Computed values

* ordered Mg1.5Zn0.5In (P4/mmm, tetragonal): DFT-r2SCAN electric field gradient V_zz at In -2.63 ×10²¹ V/m², EFG asymmetry parameter η at the In site 0.00, absolute value of the nuclear quadrupole coupling constant of indium 49.1 MHz, highest nuclear quadrupole resonance frequency of indium 8.18 MHz
* K2TlTe2 (Ibam): r2SCAN+rVV10 electric field gradient V_zz at Te 37.0 ×10²¹ V/m², EFG asymmetry parameter η at the Te site 0.57
* Y4AgGa3 (P4/mmm, tetragonal): DFT-r2SCAN electric field gradient V_zz at Y -0.47 ×10²¹ V/m², EFG asymmetry parameter η at the Y site 0.56, electric field gradient V_zz at Ag -0.27 ×10²¹ V/m², EFG asymmetry parameter η at the Ag site 0.00
* Ca2Au2Zn3 (C2/m, monoclinic): DFT-r2SCAN electric field gradient V_zz at Ca -1.58 ×10²¹ V/m², EFG asymmetry parameter η at the Ca site 0.71, absolute value of the nuclear quadrupole coupling constant of calcium 1.56 MHz, highest nuclear quadrupole resonance frequency of calcium 0.316 MHz
* AlP (P42/mnm): DFT-r2SCAN electric field gradient V_zz at Al 0.75 ×10²¹ V/m², EFG asymmetry parameter η at the Al site 0.33, absolute value of the nuclear quadrupole coupling constant of aluminum 2.64 MHz, highest nuclear quadrupole resonance frequency of aluminum 0.776 MHz, electric field gradient V_zz at P -0.09 ×10²¹ V/m², EFG asymmetry parameter η at the P site 0.08
* Nb4GaSiC2 (P-6m2, hexagonal): DFT-r2SCAN electric field gradient V_zz at C -0.04 ×10²¹ V/m², EFG asymmetry parameter η at the C site 0.00
* BaMgIrO6 (P312): DFT-r2SCAN electric field gradient V_zz at Ba -1.54 ×10²¹ V/m², EFG asymmetry parameter η at the Ba site 0.24, absolute value of the nuclear quadrupole coupling constant of barium 8.79 MHz, highest nuclear quadrupole resonance frequency of barium 4.44 MHz, electric field gradient V_zz at Mg 0.25 ×10²¹ V/m², EFG asymmetry parameter η at the Mg site 0.28
* Zr2Ti2SbAs (I4mm, tetragonal): DFT-r2SCAN electric field gradient V_zz at Ti -2.88 ×10²¹ V/m², EFG asymmetry parameter η at the Ti site 0.31, absolute value of the nuclear quadrupole coupling constant of titanium 17.2 MHz, highest nuclear quadrupole resonance frequency of titanium 3.66 MHz, electric field gradient V_zz at Sb 3.94 ×10²¹ V/m², EFG asymmetry parameter η at the Sb site 0.00
* CaYPdAu (Amm2, orthorhombic): DFT-r2SCAN electric field gradient V_zz at Ca -0.74 ×10²¹ V/m², EFG asymmetry parameter η at the Ca site 0.40, absolute value of the nuclear quadrupole coupling constant of calcium 0.728 MHz, highest nuclear quadrupole resonance frequency of calcium 0.154 MHz, electric field gradient V_zz at Y -2.78 ×10²¹ V/m², EFG asymmetry parameter η at the Y site 0.13
* InTi3S6 (R-3, rhombohedral): DFT-r2SCAN electric field gradient V_zz at In -4.89 ×10²¹ V/m², EFG asymmetry parameter η at the In site 0.00, absolute value of the nuclear quadrupole coupling constant of indium 91.4 MHz, highest nuclear quadrupole resonance frequency of indium 15.2 MHz, electric field gradient V_zz at S 1.12 ×10²¹ V/m², EFG asymmetry parameter η at the S site 0.17
* C16H14ClNO3S (P1): r2SCAN+rVV10 electric field gradient V_zz at N -7.61 ×10²¹ V/m², EFG asymmetry parameter η at the N site 0.09, absolute value of the nuclear quadrupole coupling constant of nitrogen 3.76 MHz, highest nuclear quadrupole resonance frequency of nitrogen 2.91 MHz, electric field gradient V_zz at S 16.4 ×10²¹ V/m², EFG asymmetry parameter η at the S site 0.78
* YAgS2 (R-3m, rhombohedral): r2SCAN+rVV10 electric field gradient V_zz at Ag -21.2 ×10²¹ V/m², EFG asymmetry parameter η at the Ag site 0.00, electric field gradient V_zz at Y 2.10 ×10²¹ V/m², EFG asymmetry parameter η at the Y site 0.00, electric field gradient V_zz at S 5.40 ×10²¹ V/m², EFG asymmetry parameter η at the S site 0.00
* CuAg8 (C2/m): DFT-r2SCAN electric field gradient V_zz at Cu -0.38 ×10²¹ V/m², EFG asymmetry parameter η at the Cu site 0.33, absolute value of the nuclear quadrupole coupling constant of copper 2.03 MHz, highest nuclear quadrupole resonance frequency of copper 1.03 MHz
* ScZrAl2 (Amm2, orthorhombic): DFT-r2SCAN electric field gradient V_zz at Sc -2.85 ×10²¹ V/m², EFG asymmetry parameter η at the Sc site 0.37, absolute value of the nuclear quadrupole coupling constant of scandium 15.2 MHz, highest nuclear quadrupole resonance frequency of scandium 3.21 MHz, electric field gradient V_zz at Zr -5.57 ×10²¹ V/m², EFG asymmetry parameter η at the Zr site 0.93
* NaSr2AcO4 (P2/m, monoclinic): DFT-r2SCAN electric field gradient V_zz at Na -0.43 ×10²¹ V/m², EFG asymmetry parameter η at the Na site 0.05, absolute value of the nuclear quadrupole coupling constant of sodium 1.09 MHz, highest nuclear quadrupole resonance frequency of sodium 0.546 MHz, electric field gradient V_zz at Ac -22.4 ×10²¹ V/m², EFG asymmetry parameter η at the Ac site 0.36
* SrLaCuTe3 (Pnma, orthorhombic): r2SCAN+rVV10 electric field gradient V_zz at Sr -1.99 ×10²¹ V/m², EFG asymmetry parameter η at the Sr site 0.16, absolute value of the nuclear quadrupole coupling constant of strontium 14.7 MHz, highest nuclear quadrupole resonance frequency of strontium 2.44 MHz, electric field gradient V_zz at La 1.37 ×10²¹ V/m², EFG asymmetry parameter η at the La site 0.67
* La2Pt3Zn4Ga (P-4m2, tetragonal): DFT-r2SCAN electric field gradient V_zz at La 4.62 ×10²¹ V/m², EFG asymmetry parameter η at the La site 0.33, absolute value of the nuclear quadrupole coupling constant of lanthanum 23.0 MHz, highest nuclear quadrupole resonance frequency of lanthanum 4.88 MHz, electric field gradient V_zz at Ga -4.88 ×10²¹ V/m², EFG asymmetry parameter η at the Ga site 0.00
* Lu8Te (P-62m, hexagonal): DFT-r2SCAN electric field gradient V_zz at Te -19.1 ×10²¹ V/m², EFG asymmetry parameter η at the Te site 0.00
* Ba6PS2I3 (C2/m, monoclinic): r2SCAN+rVV10 electric field gradient V_zz at P 0.89 ×10²¹ V/m², EFG asymmetry parameter η at the P site 0.04, electric field gradient V_zz at S 0.69 ×10²¹ V/m², EFG asymmetry parameter η at the S site 0.07, absolute value of the nuclear quadrupole coupling constant of sulfur 1.16 MHz, highest nuclear quadrupole resonance frequency of sulfur 0.581 MHz
* Mo3RuBe8 (P3m1, trigonal): DFT-r2SCAN electric field gradient V_zz at Ru -1.44 ×10²¹ V/m², EFG asymmetry parameter η at the Ru site 0.00, absolute value of the nuclear quadrupole coupling constant of ruthenium 16.0 MHz, highest nuclear quadrupole resonance frequency of ruthenium 4.81 MHz
* NaInSn2Br8 (P2/m): r2SCAN+rVV10 electric field gradient V_zz at Na 0.67 ×10²¹ V/m², EFG asymmetry parameter η at the Na site 0.52, absolute value of the nuclear quadrupole coupling constant of sodium 1.68 MHz, highest nuclear quadrupole resonance frequency of sodium 0.876 MHz, electric field gradient V_zz at In -1.81 ×10²¹ V/m², EFG asymmetry parameter η at the In site 0.78
* Sc5Pd2 (Ibam): DFT-r2SCAN electric field gradient V_zz at Pd 10.3 ×10²¹ V/m², EFG asymmetry parameter η at the Pd site 0.26, absolute value of the nuclear quadrupole coupling constant of palladium 165 MHz, highest nuclear quadrupole resonance frequency of palladium 48.8 MHz
* KInHfTe3 (P21/m, monoclinic): r2SCAN+rVV10 electric field gradient V_zz at K -1.50 ×10²¹ V/m², EFG asymmetry parameter η at the K site 0.06, absolute value of the nuclear quadrupole coupling constant of potassium 2.19 MHz, highest nuclear quadrupole resonance frequency of potassium 1.10 MHz, electric field gradient V_zz at In -3.53 ×10²¹ V/m², EFG asymmetry parameter η at the In site 0.22
* W5Mn (Cmmm, orthorhombic): DFT-r2SCAN electric field gradient V_zz at Mn 0.03 ×10²¹ V/m²
* CuHgNiF6 (P42nm): r2SCAN+U electric field gradient V_zz at Cu 30.0 ×10²¹ V/m², EFG asymmetry parameter η at the Cu site 0.13, absolute value of the nuclear quadrupole coupling constant of copper 159 MHz, highest nuclear quadrupole resonance frequency of copper 79.9 MHz, electric field gradient V_zz at Ni -4.68 ×10²¹ V/m², EFG asymmetry parameter η at the Ni site 0.01
* FrYZnTe3 (Cmcm): r2SCAN+rVV10 electric field gradient V_zz at Fr 10.8 ×10²¹ V/m², EFG asymmetry parameter η at the Fr site 0.44, electric field gradient V_zz at Y 2.84 ×10²¹ V/m², EFG asymmetry parameter η at the Y site 0.26, electric field gradient V_zz at Zn -2.70 ×10²¹ V/m², EFG asymmetry parameter η at the Zn site 0.51
* Cs2PuTa3O12 (R-3m, rhombohedral): r2SCAN+U electric field gradient V_zz at Cs 0.179 ×10²¹ V/m², EFG asymmetry parameter η at the Cs site 0.00, absolute value of the nuclear quadrupole coupling constant of cesium 0.015 MHz, highest nuclear quadrupole resonance frequency of cesium 0.003 MHz, electric field gradient V_zz at Ta 34.0 ×10²¹ V/m², EFG asymmetry parameter η at the Ta site 0.13
* KNa2At3 (I4/mmm, tetragonal): r2SCAN+rVV10 electric field gradient V_zz at K 0.36 ×10²¹ V/m², EFG asymmetry parameter η at the K site 0.00, absolute value of the nuclear quadrupole coupling constant of potassium 0.529 MHz, highest nuclear quadrupole resonance frequency of potassium 0.265 MHz, electric field gradient V_zz at Na -0.177 ×10²¹ V/m², EFG asymmetry parameter η at the Na site 0.00
* SnSe2 (I-42d): r2SCAN+rVV10 electric field gradient V_zz at Sn 1.40 ×10²¹ V/m², EFG asymmetry parameter η at the Sn site 0.00, electric field gradient V_zz at Se -39.8 ×10²¹ V/m², EFG asymmetry parameter η at the Se site 0.35
* YGaAl (Pnma, orthorhombic): DFT-r2SCAN electric field gradient V_zz at Al 1.45 ×10²¹ V/m², EFG asymmetry parameter η at the Al site 0.28, absolute value of the nuclear quadrupole coupling constant of aluminum 5.13 MHz, highest nuclear quadrupole resonance frequency of aluminum 1.52 MHz
* ScPoBr (Pmmn, orthorhombic): r2SCAN+rVV10 electric field gradient V_zz at Br -12.3 ×10²¹ V/m², EFG asymmetry parameter η at the Br site 0.34, absolute value of the nuclear quadrupole coupling constant of bromine 91.9 MHz, highest nuclear quadrupole resonance frequency of bromine 46.9 MHz
* MgTa2(P2O7)3 (P21/c, monoclinic): DFT-r2SCAN electric field gradient V_zz at Mg 0.68 ×10²¹ V/m², EFG asymmetry parameter η at the Mg site 0.67, absolute value of the nuclear quadrupole coupling constant of magnesium 3.27 MHz, highest nuclear quadrupole resonance frequency of magnesium 0.914 MHz, electric field gradient V_zz at Ta -5.57 ×10²¹ V/m², EFG asymmetry parameter η at the Ta site 0.71